Computed values

crystal & space group & case & expt. & functional & remark & result \\
\hline
TaNbAl6 & C2/m & - & - & PET-OMat-S (machine-learned potential) & without LO-TO splitting & highest zone-center phonon frequency 350 cm-1 \\
rock-salt HfC & Fm$\bar{3}$m & (001) surface plane, 20.9 Å thick layer & HfC (phase not stated): mean surface energy = 2.13 J/m² (1723 K, multiphase equilibrium) & DFT (PBEsol) & doubtful: it includes the strain energy of another functional's geometry & surface energy 2.0 J/m2 \\
ThRh2Si2 & I4/mmm & (100) surface, 4.1 Å film & - & r2SCAN+SOC & doubtful: it includes the strain energy of another functional's geometry & surface energy 1.9 J/m2 \\
Ge1 Si2 Sn1 & P3m1 & - & - & TPSS & - & density of states within about 0.4 eV of the Fermi level 0.075 states/eV per atom \\
Ga1 In1 N4 Sc2 & Pmm2 & C$_\text{N}$ defect (site 1 of 4), 1/16 substitution & - & DFT (PBE) & doubtful & net spin moment of the cell 0.461 μB; largest spin moment on one atom 0.075 μB \\
MnP-type WP & Pnma & (100) surface plane, 11.5 Å thick layer & - & DFT (PBEsol) & - & work function 5.0 eV \\
α-NiS & - & Au$_\text{Ni}$ defect, 5.56% Au-doped & - & RPBE & - & density of states within about 0.4 eV of the Fermi level 0.813 states/eV per atom \\
S3 Sc2 & C2/m & (010) surface plane, 21.9 Å thick layer & - & vdW-DF-cx & - & electron affinity 4.2 eV \\